Formula; Symmetry; System; Method; Result
γ-Y2Si2O7; -; -; HSE06; "a-axis lattice constant 4.709 Å; lattice parameter b 10.83 Å; c 5.592 Å; lattice angle β of the conventional cell 96.12 °"
(010) Sr2ZnGeN surface; P2_1/m; d_slab = 5.6 Å; r2SCAN+D3(BJ)-ATM; work function 2.6 eV